{"compound": "InGaZnO4 with an amorphous structure", "system": "O atom (bonded to 1 In, 1 Ga and 2 Zn at 1.84 to 2.29 Å), defect-free, melt-quenched sample 7", "method": "r²SCAN", "remark": "such values missed their lab check; a learned potential made the glass", "quadrupole coupling C_Q of ¹⁷O [MHz]": -2.61, "field-gradient asymmetry η": 0.73}